First-principles data

compound, system, method, remark, result
N DB with three Ga back bonds near the SiO2/Al0.25Ga0.75N interfaces on the polar faces, "0.9 Å into the Al0.25Ga0.75N from interface 2, the N face, (000-1), of Al0.25Ga0.75N against SiO2, total charge 0, reaction: N-H → bare N + H on a nearby anion", HSE06, one path at one site in one model; not checked against measurements, barrier for the forward reaction 1.19 eV; reverse reaction barrier 0.41 eV; total-energy change from initial to final state 0.78 eV
a regular Si-O bond near the interface of amorphous Al2O3 on amorphous SiO2, "0.4 Å into the amorphous Al2O3 from interface 1, total charge 0, reaction: Si-O + HF → Si-F + H-O", RPBE, one path at one site in one model; an end point may not be fully relaxed; not checked against measurements, barrier for the forward reaction 1.76 eV; reverse reaction barrier 0.65 eV; total-energy change from initial to final state 1.11 eV
ordinary Si–O bond in the vicinity of the interface of amorphous Y2O3 on amorphous SiO2, "0.7 Å into the amorphous SiO2 from interface 1, total charge 0, reaction: Si-O + H2 → Si-H + H-O", r2SCAN, one path at one site in one model; may include a change elsewhere in the stack; not checked against measurements, barrier for the forward reaction 1.32 eV; reverse reaction barrier 1.40 eV; total-energy change from initial to final state -0.08 eV
an O vacancy near the interface of amorphous SiO2 on β-Ga2O3(-201), "1.7 Å into the β-Ga2O3 from interface 1, total charge 0, reaction: the O vacancy + H2 → 2 H on its cations", r2SCAN+rVV10, "one path at one site in one model; the start was held apart, and is no minimum; not checked against measurements", barrier for the forward reaction 0.84 eV; total-energy change from initial to final state -1.11 eV
a regular Si-Si bond near the interface of SiO2 on relaxed Si0.5Ge0.5(001), "0.7 Å into the Si0.5Ge0.5 from interface 2, total charge 0, reaction: Si-Si + H2O → Si-OH + H-Si", r2SCAN+rVV10, one path at one site in one model; not checked against measurements, barrier for the forward reaction 1.74 eV; reverse reaction barrier 1.54 eV; total-energy change from initial to final state 0.21 eV
"SiO2 on strained Si0.75Ge0.25(001), lattice-matched in-plane to Si", "Si dangling bond (backed by two Si and one Ge, a model of the Pb1 centre) near the interface, 1.0 Å into the Si0.75Ge0.25 from interface 1, total charge 0, reaction: Si-Cl + H2O → Si-OH + HCl", r2SCAN+rVV10, one path at one site in one model; an end point may not be fully relaxed; not checked against measurements, barrier for the forward reaction 1.14 eV; reverse reaction barrier 0.65 eV; total-energy change from initial to final state 0.49 eV
C dangling bond with three Si back bonds near the interface of SiO2 on 4H-SiC{0001} polar faces, "0.8 Å into the 4H-SiC from interface 2, the C face, (000-1), of 4H-SiC against SiO2, total charge 0, reaction: C-H → bare C + H on a nearby anion", r2SCAN, one path at one site in one model; the same calculation in HSE06 missed its lab check, barrier for the forward reaction 2.63 eV
a regular Si-Si bond near the interface of SiO2 on Si(001) (model 3), "1.6 Å into the Si from interface 1, total charge 0, reaction: Si-Si + H2S → Si-SH + H-Si", HISS, "one path at one site in one model; an end point may not be fully relaxed; more than one step, with one saddle converged; not checked against measurements", barrier for the forward reaction 2.26 eV
Si DB backed by three Si atoms near the Si(001)/HfO2 interface, "0.6 Å into the Si from interface 1, the upper (001) face of Si against HfO2, total charge 0, reaction: Si-H + NH3 → Si-NH2 + H2", HISS, one path at one site in one model; the bonds that change differ from those named; not checked against measurements, barrier for the forward reaction 0.32 eV; reverse reaction barrier 0.56 eV; total-energy change from initial to final state -0.24 eV
an O vacancy near the interface of Al2O3 on Al0.25Ga0.75N(0001), "2.9 Å into the amorphous Al2O3 from interface 2, the N face, (000-1), of Al0.25Ga0.75N against Al2O3, total charge +1, reaction: H in the O vacancy → the vacancy + H on a nearby anion", HSE06, one path at one site in one model; not checked against measurements, barrier for the forward reaction 2.34 eV; reverse reaction barrier 0.50 eV; total-energy change from initial to final state 1.84 eV
O vacancy near the amorphous Hf0.5Zr0.5O2/amorphous SiO2 interface, "2.7 Å into the amorphous Hf0.5Zr0.5O2 from interface 1, total charge +1, reaction: H in the O vacancy → the vacancy + H on a nearby anion", HISS, one path at one site in one model; not checked against measurements, barrier for the forward reaction 3.24 eV; reverse reaction barrier 0.30 eV; total-energy change from initial to final state 2.94 eV
Si DB backed by three Si atoms near the Si(001)/Al2O3 interface, "0.9 Å into the Si from interface 1, the upper (001) face of Si against Al2O3, total charge 0, reaction: Si-H + NH3 → Si-NH2 + H2", r2SCAN, "one path at one site in one model; an end point may not be fully relaxed; more than one step, with one saddle converged; the path dips below its start; not checked against measurements", barrier for the forward reaction 0.91 eV